Computed values

amorphous indium gallium zinc oxide with an atomic ratio of In:Ga:Zn = 2:1:2, O atom (bonded to 1 In, 1 Ga and 2 Zn; 2.52 Å from the defect) at interstitial H (charge -1; as H on metal; nearest metals Ga at 1.6 Å, Ga at 1.9 Å, Zn at 3.1 Å, In at 3.1 Å and Ga at 3.4 Å) by DFT (r2SCAN) (remark: not checked against measurements; a learned potential made the glass; usually not the lowest form at this charge; includes a lasting rearrangement of the glass; without the cell's charged background, about 0.2 eV higher per unit of positive charge; with the core hole its sign may differ) → initial-state ΔBE(O 1s) vs. the O mean in the defect-free film 0.30 eV, initial-state O 1s core-level shift (CLS) from the same atom's binding energy in the pristine structure 0.09 eV
Si(100)-(2×1), with one OH and one H on each dimer, and every OH on the same side of the row, surface Si atom (bonded to H and 2 Si, and to C of the adsorbate; 1.4 Å below the adsorbate-free surface's top heavy atom) beside reacted C2H2 (inserted into a surface Si-Si bond), coverage 0.85 per nm² by HSE06 ΔSCF on r²SCAN+rVV10 geometries (remark: the surface is metastable, as it has a lower form; other products may be lower) → EB(Si 2p3/2) (adsorbate-free surface E_vac = 0, calibrated to one experimental line) 104.10 eV, Si 2p3/2 relative binding energy (substrate line set to zero) 0.42 eV
Ru transport along the Σ11 (113)/[1-10] symmetric tilt grain boundary in face-centred cubic Ir by RPBE (remark: the same calculation in r2SCAN missed its lab check) → activation enthalpy of diffusion in the [1-10] direction, including any defect formation enthalpy 2.56 eV, activation enthalpy of diffusion in the [33-2] direction, including any defect formation enthalpy 3.71 eV
CH3 on the Al/Ru-terminated (110) surface of RuAl by rev-vdW-DF2 (remark: this method missed its lab check on binding energies) → Gibbs adsorption energy within the harmonic approximation at 200 °C and 10 Pa -0.99 eV, Gibbs adsorption energy within the harmonic approximation at 300 °C and 10 Pa -0.74 eV, Gibbs adsorption energy within the harmonic approximation at 400 °C and 10 Pa -0.50 eV
non-crystalline In2O3, O atom (bonded to 4 In; 3.51 Å from the defect) at an O vacancy holding two H (charge +2; as one H on metal and a hydroxyl; the missing O was bonded to 4 In; nearest metals In at 2.0 Å, In at 2.3 Å, In at 2.4 Å, In at 2.9 Å and In at 4.0 Å) by DFT (r2SCAN) (remark: such values missed their lab check; a learned potential made the glass) → ¹⁷O quadrupole coupling constant (C_Q) 2.24 MHz, ηQ 0.44
half-monolayer (2×1) phase of O in triply coordinated sites on Mo(110), N atom (in C9H17HfN2; bonded to 2 C and Hf) of reacted HfCp(NMe2)3 (split into C9H17HfN2 (on Mo and O) and C2H6N (on Mo)), θ = 0.89 nm⁻² by r²SCAN ΔSCF on r²SCAN+rVV10 geometries (remark: not checked against measurements; other products may be lower; the hole is probably overscreened in this small cell) → core-level N 1s binding-energy shift (relative to N bonded to 2 C and Hf in gaseous HfCp(NMe2)3, a mean over 3 such atoms, after adding the adsorbate-free surface's work function) 0.14 eV, final-state (screening) part of the N 1s shift (relative to N bonded to 2 C and Hf in gaseous HfCp(NMe2)3, a mean over 3 such atoms, after adding the adsorbate-free surface's work function) -1.59 eV
Al(iPr-amd)(CH3)2 adsorbed on Co(0001), iPr-amd: N,N'-diisopropylacetamidinate by detailed balance with unit sticking on r²SCAN+rVV10//rev-vdW-DF2 (remark: the same calculation in rev-vdW-DF2 missed its lab check on binding energies; some starts fell apart, so it may be short-lived) → log10 k_des (s⁻¹) at 200 °C 5.0, log10 k_des (s⁻¹) at 300 °C 7.4, log10 k_des (s⁻¹) at 400 °C 9.0
wurtzite GaN (P63mc), Ca on Ga's site next to Mg on Ga's site, charge -1, spin 1/2, about Cs symmetry, nucleus: Mg with 4 N at 2.01 to 2.09 Å, part of the defect, 2.09 Å from the atom with the most spin by hybrid DFT (HSE06) (remark: the isotropic part lacks core polarization) → magnesium-25 hyperfine interaction along the principal axis of weakest coupling 2.77 MHz, ²⁵Mg HFC principal component Aii (middle in magnitude) 3.82 MHz, principal value of A(²⁵Mg) with the greatest magnitude 3.92 MHz
wurtzite AlN (P63mc), Mg on Al's site next to Mg on Al's site, charge 0, spin 1, about Cs symmetry by r²SCAN on HSE06 geometries → total spin population on the Al atoms -0.01 electrons, total spin population on the Mg atoms 0.05 electrons, total spin population on the N atoms 1.96 electrons
cubic yttria, O vacancy neighboring a Hf dopant on an Y site, most stable geometry for each charge state by HSEsol (remark: the supercell may bias an open shell's anisotropy; not checked against measurements) → lowest principal value of the force dipole tensor at defect charge q = 0 (positive when it dilates the crystal) -6.7 eV, intermediate principal elastic dipole component, charge 0 (sign convention: positive = expansive) -4.2 eV, maximum eigenvalue of the elastic dipole tensor Pij for q = 0 (positive = expansive) -2.3 eV
a C dangling bond (backed by three C, a C on a Si site of the top layer) with added S near the interface of SiO2 on the polar faces of 4H-SiC (model 4), 1.1 Å into the 4H-SiC from interface 1, the Si face, (0001), of 4H-SiC against SiO2 by hybrid DFT (HSE06) (remark: one site in one model; the site was built around H, so may be tight; a lower structure may be missing; a nearby site is lower; a lower state of another sort isn't counted; its depth differs with its charge; not checked against measurements) → S binding energy at fixed charge state q = +1 (free-atom reference, positive = bound) 0.57 eV, E_bind relative to an isolated S atom (Fermi energy at the 4H-SiC VBM, positive for exothermic binding) 0.57 eV
InGaZnO4 in a low-density amorphous state at 4.75 g/cm³, O atom (neighbours Zn at 1.91 Å (which has 4 O), In at 2.07 Å (4 O), In at 2.20 Å (5 O); 2.87 Å from the defect) at an O vacancy (charge 0; the missing O was bonded to 3 In; nearest metals In at 1.8 Å, In at 1.9 Å, In at 2.3 Å, Ga at 3.2 Å and Zn at 3.6 Å), broadening of 1 eV, energy axis shifted so the ZnO peak matches experiment by r²SCAN with a full core hole (remark: such values missed their lab check; a learned potential made the glass) → oxygen K-edge XAS onset (0.25 Mb cross-section threshold) 530.50 eV, absorption-weighted mean photon energy ⟨E⟩ at the O K edge from 528 to 548 eV 538.31 eV, O K-edge XAS peak position (1st of 4 peaks) 531.4 eV, hν at the 2nd of 4 O K-edge absorption maxima 534.1 eV, O K-edge XAS peak energy E_peak (3rd of 4) 538.6 eV, X-ray absorption peak energy Ep (O K edge, 4th of 4 peaks) 543.2 eV
4H-SiC(0001):OH, with a 1:1 ratio of OH to top-layer Si atoms, ordered monolayer of the silanetriol C2H8O3Si (O-H* + R-Si(OH)3 → O-Si(OH)2R* + H2O, R = ethyl) by BEEF-vdW on rev-vdW-DF2 geometries (remark: not checked against measurements; on the hexagonally stacked one of this polytype's two terraces; the silanes aren't cross-linked; a small difference, which magnifies errors) → grafting energy per additional molecule between grafting densities of 3.49 and 4.07 nm⁻² (negative = favourable) 0.9 eV, grafting energy per additional molecule between grafting densities of 4.07 and 4.88 nm⁻² (negative = favourable) 3.8 eV
hydroxylated monoclinic HfO2(-111), with 2.3 terminal OH, 2.3 bridging OH and 2.3 H2O per nm², recoil ejection of OH from the surface, one run with OH recoiling as a unit at an initial 8.088 eV along the outward normal, bound to the surface by 1 O–Hf bond, its O starting 0.56 Å below the uppermost atom, 1.31 nm² supercell at 0 K by r²SCAN molecular dynamics (remark: the fragment may still share charge with the slab where its flight was stopped) → OH restoring force (t = 5.74 fs) 2.53 eV/Å, OH restoring force (t = 11.95 fs) 2.21 eV/Å, OH restoring force (t = 17.64 fs) 1.67 eV/Å, OH restoring force (t = 25 fs) 1.35 eV/Å, OH restoring force (t = 32.88 fs) 1.27 eV/Å, OH restoring force (t = 41.33 fs) 1.08 eV/Å
Nb3Al (Pm-3n), free-standing 0.46 nm thick (100) film, 3 atomic layers, both faces Al/Nb-terminated, 300 K, current along the more conductive in-plane <100> axis by PBEsol on rescaled r²SCAN geometries (remark: not checked against measurements; functionals differ widely on its moments) → Sharvin conductance per unit width 4.63 G₀/nm, G_ballistic/A 0.795 ×10¹⁵ S/m², ballistic conductance per area normalized to the bulk value 0.822, σ/σ_bulk in the constant relaxation time approximation with τ = τ_bulk 1.01, ratio of majority-spin to total ballistic conductance 59 %
amorphous In-Zn-O with In:Zn = 1:1, O atom (bonded to 2 In and 1 Zn; 1.82 Å from the defect) at interstitial H (charge -1; as a hydroxyl; nearest metals Zn at 2.5 Å, Zn at 2.6 Å, Zn at 2.7 Å, In at 2.9 Å and Zn at 3.2 Å) by HSE06 on r²SCAN geometries (remark: such values missed their lab check; a learned potential made the glass; it may ionize in a larger cell; metals trap two of the electrons, and in HSE06 such forms are almost never as stable as charge +1) → ¹⁷O quadrupole coupling constant (C_Q) 3.45 MHz